Compound  Symmetry  Case  Method  Calculated gap at face [eV]
(10-10) NaBeAs surface  P6$_3$/mmc, hexagonal  outermost layer Be (out of BeAs), subsurface As (out of BeAs) and 2 Na  DFT (r2SCAN)  1.00